crystal	space group	functional	result
monoclinic Y₄PdSeS₂	#10	DFT (r2SCAN)	volume 22.6 Å³/atom
monoclinic Ba₂CuF₇	#15	DFT (r2SCAN)	hydrostatic pressure coefficient of the energy gap 5.0 meV/GPa; calculated change in band gap per unit volumetric strain -0.24 eV; calculated direct band gap deformation potential ∂Eg,dir/∂ln V -0.24 eV; bulk modulus under hydrostatic loading 48.1 GPa